Q: What does r²SCAN+rVV10 give for monoclinic ZrO2 of space group P21/c doped with Y at a 3.12% cation-site fraction and Cl at a 1.56% anion-site fraction (stress-free, Zr31YO63Cl SQS supercell, one configuration)?
A: The effective coordination number of Y is 6.1, the mean bond length of Y is 2.258 Å, the effective coordination number of Zr is 6.7, the mean bond length of Zr is 2.146 Å, the effective coordination number of O is 3.4 and the mean bond length of O is 2.148 Å.

Task: estimate the r²SCAN+rVV10 result for polar orthorhombic (Pca21) HfO2 with Y on 12.5% of the cation sites and compensating vacancies on 3.12% of the O sites (film constrained in plane to the (111) net of the polar phase, biaxially strained by +2%, own lowest-energy orientation, alloy modeled by one Hf28Y4O62 SQS).
Answer: effective coordination number of Y 6.7, mean bond length of Y 2.296 Å, effective coordination number of Hf 6.4, mean bond length of Hf 2.132 Å, effective coordination number of O 3.3 and mean bond length of O 2.146 Å